According to r2SCAN, Ca2NiZn [Amm2] has a closest Ni–Zn contact distance of 2.39 Å, a closest Ca–Ni contact distance of 2.98 Å and a closest Ca–Zn contact distance of 3.00 Å.

At the r2SCAN level, SrYB12 [P4/mmm] shows a CIELAB lightness L* of 51, an a* (CIELAB colour) of -5, a b* value of -15 and a colour coordinate C* (CIELAB) of 15.